First-principles data

DFT (PBEsol) predicts that SnInCa (P6_3/mmc, hexagonal) has a lowest optical phonon frequency at Γ (imaginary shown as negative) of -31.71 1/cm.
WC gives MgScPdNi (F-43m) a lowest optical phonon frequency at Γ (imaginary shown as negative) of 131.4 1/cm.
HSE06 hybrid DFT gives WNa2Br6 (Fm-3m, cubic) a lowest optical phonon frequency at Γ (imaginary shown as negative) of -234.0 1/cm.
PET-OMAD-S (machine-learned potential) gives HgAu2SiSe4 (Pmn2_1, orthorhombic) a lowest optical phonon frequency at Γ (imaginary shown as negative) of 17.98 1/cm.
EAM (force field) predicts that Au6PtMg (I4/mmm, tetragonal) has a lowest optical phonon frequency at Γ (imaginary shown as negative) of 57.75 1/cm.
DFT (PBEsol) predicts that Zn3Li4 (P6/mmm, hexagonal) has a lowest optical phonon frequency at Γ (imaginary shown as negative) of 78.38 1/cm.
DFT (PBEsol) gives W5V4Ta (P4/mmm, tetragonal) a lowest optical phonon frequency at Γ (imaginary shown as negative) of 42.00 1/cm.
PET-OMat-S (machine-learned potential) predicts that NiPt2Mo3Si3 (P3m1, trigonal) has a lowest optical phonon frequency at Γ (imaginary shown as negative) of 51.97 1/cm.
PET-OMat-S (machine-learned potential) predicts that Ni3W (P6_3/mmc, hexagonal) has a lowest optical phonon frequency at Γ (imaginary shown as negative) of 93.75 1/cm.
r2SCAN meta-GGA predicts that LiNbIrAl (F-43m) has a lowest optical phonon frequency at Γ (imaginary shown as negative) of 191.8 1/cm.
PET-OMat-S (machine-learned potential) predicts that CaNiSi2 (Cmmm) has a lowest optical phonon frequency at Γ (imaginary shown as negative) of -77.81 1/cm.
rVV10 gives C4H16Cl4FeN2 (P2_1/c, monoclinic) (at a pressure of 2 GPa) a lowest optical phonon frequency at Γ (imaginary shown as negative) of 34.35 1/cm.